DFT results

La2ScPd3Sn4 (space group P-4m2)
functional: r2SCAN meta-GGA
incompressibility: 89 GPa

BiAu2Y2 (space group P4/mbm, tetragonal)
functional: r2SCAN+rVV10
incompressibility: 89 GPa

Cr2AgS4 (space group Fd-3m, cubic)
functional: r2SCAN meta-GGA
incompressibility: 87 GPa

IrRuCa2O6 (space group C2/m, monoclinic)
functional: r2SCAN meta-GGA
incompressibility: 177 GPa